Al7Sb5As2 [R3m], +1% biaxial strain in the (0001) plane
functional: r²SCAN
strain normal to the (0001) plane: -0.498 %

Ta3MoN2 [P3m1], +1.5% biaxial strain in the (0001) plane
functional: r²SCAN
strain normal to the (0001) plane: -1.656 %